optB86b-vdW predicts that Al2MnY (space group Cmcm, No. 63) (remark: doubtful: it includes the strain energy of another functional's geometry) has a formation energy of -0.32 eV per atom.